gas-phase reaction Hf(OiPr)4 + NH3 → Hf(NH2)(OiPr)3 + iPrOH by transition-state theory on ωB97M(2)//PBE0-D3(BJ) (remark: not checked against measurements; the saddle lies below the separated products; the barrier from the reactants' complex may be much higher) => decadic logarithm of the rate per molecule (s⁻¹) at T = 200 °C with 100 Pa of the co-reactant -3.9, decadic logarithm of the rate per molecule (s⁻¹) at T = 300 °C with 100 Pa of the co-reactant -3.0, decadic logarithm of the rate per molecule (s⁻¹) at T = 400 °C with 100 Pa of the co-reactant -2.4
bare (110) face of molybdenum, bis(tert-butylimido)bis(dimethylamido)molybdenum adsorbed on a full inhibitor layer of bis(dimethylamino)dimethylsilane (bound by SiMe2(NMe2)2 → SiC6H17N2* + ½ H2; 2.0 per nm²), 1.54 nm² cell by optB88-vdW//r²SCAN+rVV10 (remark: not checked against measurements) => molecular adsorption energy (negative if bound) -1.02 eV
clean m-HfO2(-111), Si atom (in SiH3; bonded to 3 H, and to O of the surface) of reacted SiH4 (split into SiH3 (on O) and H (on Hf)), coverage 0.76 per nm² by PBEsol ΔSCF on r²SCAN+rVV10 geometries (remark: not checked against measurements; other products may be lower) => Si 2p3/2 core-level shift with respect to Si bound to 4 H atoms in gaseous SiH4 -1.33 eV
anatase phase of TiO2, (101) film at +0.5% biaxial strain, space group C2/m, the ideal anatase cell's axes, single domain at 0 K and fixed strain by LDA (remark: the same calculation in r2SCAN+rVV10 missed its lab check) => large-signal ε_r (E ⊥ film plane, ±1 MV/cm) 47.3, out-of-plane induced polarization at 1 MV/cm 4.10 μC/cm2, out-of-plane W_st at 1 MV/cm 2.05 J/cm³